Computed values

vapor-phase ligand metathesis of AlH(CH3)2 with AlI3 giving Al(CH3)2I and AlHI2
functional: ωB97X-D3(BJ)
Al-I distance (new bond, first product): 2.47 angstrom
Al–I Mayer bond order in the first product (new bond): 1.13
Hirshfeld partial charge on the Al atom of the first product: 0.53 e
newly formed Al–H bond distance in product 2: 1.57 angstrom
Mayer's bond order for the new aluminum-hydrogen bond in the second-listed product: 0.96
charge on the aluminum centre in the second product by Hirshfeld partitioning: 0.41 e

gaseous AlI2, name: aluminium diiodide
functional: ωB97X-D3(BJ)
central atom–ligand distance d(Al–I): 2.462 angstrom
I–Al–I angle: 118 deg